Computed values

According to r2SCAN+rVV10, SnCd₃Rb₂P₄ (space group Cm, monoclinic) has a tin 5p occupation number per atom of 2.3, a phosphorus 3p occupation number per atom of 4.4 and a P 3p-band center vs. E_F (occupied states) of -2.28 eV.

According to r2SCAN+rVV10, SnBa₂CsS₄Cl (space group I4/mcm, tetragonal) has a cesium 5p occupation number per atom of 6.0, an occupied Cs 5p band centre relative to the VBM of -6.87 eV, a barium 5p occupation number per atom of 6.0, an occupied Ba 5p band centre relative to the VBM of -11.83 eV, a tin 5s occupation number per atom of 1.1 and an occupied Sn 5s band centre relative to the VBM of -7.99 eV.

According to r2SCAN meta-GGA, NbSrO₃ (space group Cmcm, orthorhombic) has a niobium 4d occupation number per atom of 2.9, a Nb 4d-band center vs. E_F (occupied states) of -5.39 eV, an oxygen 2p occupation number per atom of 5.0 and an O 2p-band center vs. E_F (occupied states) of -5.36 eV.

According to r2SCAN meta-GGA, Pt₉PdCo₂ (space group P4/mmm, tetragonal) has a cobalt 3d occupation number per atom of 7.5, a Co 3d-band center vs. E_F (occupied states) of -2.79 eV, a palladium 4d occupation number per atom of 9.2, a Pd 4d-band center vs. E_F (occupied states) of -2.80 eV, a platinum 5d occupation number per atom of 9.0 and a Pt 5d-band center vs. E_F (occupied states) of -3.52 eV.

At the r2SCAN meta-GGA level, Au₄AgPd₄ (space group I4/mmm, tetragonal) shows a palladium 4d occupation number per atom of 9.4, a Pd 4d-band center vs. E_F (occupied states) of -2.02 eV, a silver 4d occupation number per atom of 9.8, an Ag 4d-band center vs. E_F (occupied states) of -4.26 eV, a gold 5d occupation number per atom of 9.7 and an Au 5d-band center vs. E_F (occupied states) of -4.00 eV.

At the r2SCAN meta-GGA level, Al₁₀Fe₂Th (space group Cmcm, orthorhombic) shows a thorium 6d occupation number per atom of 3.2, a Th 6d-band center vs. E_F (occupied states) of -3.06 eV, a thorium 5f occupation number per atom of 0.6, a Th 5f-band center vs. E_F (occupied states) of -1.52 eV, an iron 3d occupation number per atom of 7.1 and a Fe 3d-band center vs. E_F (occupied states) of -1.73 eV.

At the r2SCAN meta-GGA level, beta-CuCa (space group Pnma, orthorhombic) shows a copper 3d occupation number per atom of 9.9 and a Cu 3d-band center vs. E_F (occupied states) of -3.04 eV.

According to r2SCAN meta-GGA, Ti2CoCu (space group P4/mmm) has a titanium 3d occupation number per atom of 3.0, a Ti 3d-band center vs. E_F (occupied states) of -2.04 eV, a cobalt 3d occupation number per atom of 7.7, a Co 3d-band center vs. E_F (occupied states) of -2.78 eV, a copper 3d occupation number per atom of 9.6 and a Cu 3d-band center vs. E_F (occupied states) of -3.54 eV.

According to r2SCAN meta-GGA, Ga₂ZnLa₃ (space group P4/mmm, tetragonal) has a gallium 4s occupation number per atom of 1.2, a Ga 4s-band center vs. E_F (occupied states) of -5.82 eV, a gallium 4p occupation number per atom of 1.9 and a Ga 4p-band center vs. E_F (occupied states) of -1.33 eV.

At the r2SCAN meta-GGA level, CuLaBaSi₃ (space group Fmmm, orthorhombic) shows a copper 3d occupation number per atom of 9.7, a Cu 3d-band center vs. E_F (occupied states) of -3.43 eV, a silicon 3p occupation number per atom of 3.2 and a Si 3p-band center vs. E_F (occupied states) of -2.99 eV.

At the r2SCAN meta-GGA level, Cu₂PtY₆ (space group Immm, orthorhombic) shows an yttrium 4d occupation number per atom of 2.1, an Y 4d-band center vs. E_F (occupied states) of -1.54 eV, a platinum 5d occupation number per atom of 8.9, a Pt 5d-band center vs. E_F (occupied states) of -3.48 eV, a copper 3d occupation number per atom of 9.7 and a Cu 3d-band center vs. E_F (occupied states) of -3.42 eV.

According to r2SCAN+rVV10, BiRbCs₂ (space group P6₃/mmc, hexagonal) has a bismuth 6p occupation number per atom of 4.7 and an occupied Bi 6p band centre relative to the VBM of -0.40 eV.

At the r2SCAN meta-GGA level, Nb5B2P (space group I4/mcm) shows a niobium 4d occupation number per atom of 4.2, a Nb 4d-band center vs. E_F (occupied states) of -2.68 eV, a boron 2p occupation number per atom of 2.5, a B 2p-band center vs. E_F (occupied states) of -3.48 eV, a phosphorus 3p occupation number per atom of 3.5 and a P 3p-band center vs. E_F (occupied states) of -4.97 eV.

According to r2SCAN+U, CaMnSe₂O₈ (space group R-3, rhombohedral) has a manganese 3d occupation number per atom of 5.1, an occupied Mn 3d band centre relative to the VBM of -1.96 eV, a selenium 4p occupation number per atom of 1.4, an occupied Se 4p band centre relative to the VBM of -6.58 eV, an oxygen 2p occupation number per atom of 4.9 and an occupied O 2p band centre relative to the VBM of -3.50 eV.

According to r2SCAN+U, Mn₃Fr₄F₁₀ (space group I4/mmm, tetragonal) has a manganese 3d occupation number per atom of 5.1, an occupied Mn 3d band centre relative to the VBM of -1.75 eV, a fluorine 2p occupation number per atom of 5.8 and an occupied F 2p band centre relative to the VBM of -3.34 eV.

At the r2SCAN+U level, Cr₂MnBaO₈ (space group P-3m1, trigonal) shows a barium 5p occupation number per atom of 5.9, an occupied Ba 5p band centre relative to the VBM of -11.36 eV, a manganese 3d occupation number per atom of 5.1, an occupied Mn 3d band centre relative to the VBM of -2.18 eV, a chromium 3d occupation number per atom of 3.9 and an occupied Cr 3d band centre relative to the VBM of -4.78 eV.

According to r2SCAN+rVV10, C₆H₄BO₂Br (space group C2/c, monoclinic) has an oxygen 2p occupation number per atom of 4.5, an occupied O 2p band centre relative to the VBM of -5.65 eV, a bromine 4p occupation number per atom of 5.1 and an occupied Br 4p band centre relative to the VBM of -3.00 eV.

At the r2SCAN meta-GGA level, Rh₃CoLa₈ (space group R-3m, rhombohedral) shows a rhodium 4d occupation number per atom of 8.3 and a Rh 4d-band center vs. E_F (occupied states) of -2.82 eV.

According to r2SCAN meta-GGA, LaCo4Sb12 (space group Im-3) has an antimony 5s occupation number per atom of 1.7, a Sb 5s-band center vs. E_F (occupied states) of -9.78 eV, an antimony 5p occupation number per atom of 3.3 and a Sb 5p-band center vs. E_F (occupied states) of -3.66 eV.

At the r2SCAN meta-GGA level, SiO₂ (silicon dioxide) (space group I-42d, tetragonal) shows a silicon 3p occupation number per atom of 0.9, an occupied Si 3p band centre relative to the VBM of -4.40 eV, an oxygen 2p occupation number per atom of 5.2 and an occupied O 2p band centre relative to the VBM of -2.51 eV.

At the r2SCAN meta-GGA level, RuHf₆N (space group P-1, triclinic) shows a hafnium 5d occupation number per atom of 2.9, a Hf 5d-band center vs. E_F (occupied states) of -1.97 eV, a ruthenium 4d occupation number per atom of 7.3, a Ru 4d-band center vs. E_F (occupied states) of -2.67 eV, a nitrogen 2p occupation number per atom of 4.1 and a N 2p-band center vs. E_F (occupied states) of -5.18 eV.

At the r2SCAN meta-GGA level, InPd₁₄Cr (space group P4/mmm, tetragonal) shows a chromium 3d occupation number per atom of 4.7, a Cr 3d-band center vs. E_F (occupied states) of -1.81 eV, a palladium 4d occupation number per atom of 9.3, a Pd 4d-band center vs. E_F (occupied states) of -2.55 eV, an indium 5s occupation number per atom of 1.1 and an In 5s-band center vs. E_F (occupied states) of -6.56 eV.

According to r2SCAN+U, IrCuAcO₅ (space group P-1, triclinic) has a copper 3d occupation number per atom of 9.2, an occupied Cu 3d band centre relative to the VBM of -4.05 eV, an actinium 6d occupation number per atom of 1.0, an occupied Ac 6d band centre relative to the VBM of -3.97 eV, an actinium 5f occupation number per atom of 0.4 and an occupied Ac 5f band centre relative to the VBM of -3.58 eV.

According to r2SCAN meta-GGA, TaThLaN₄ (space group I4mm, tetragonal) has a lanthanum 5d occupation number per atom of 1.5, an occupied La 5d band centre relative to the VBM of -2.63 eV, a lanthanum 4f occupation number per atom of 0.2, an occupied La 4f band centre relative to the VBM of -1.67 eV, a thorium 6d occupation number per atom of 1.6 and an occupied Th 6d band centre relative to the VBM of -3.07 eV.